Simulation summary

When H_i near SiO2 on polar-face 4H-SiC (model 3) (4.9 Å from interface 1 into the 4H-SiC, Si-face (0001) 4H-SiC in contact with SiO2, 1×C + 1×Si bonds for Q = +1, 3×Si bonds for Q = -1) is calculated with HSE06 (remark: one site in one model; this method missed its lab check), the A_iso(1H) of the atom with the highest spin population, q = 0 is 1048.3 MHz.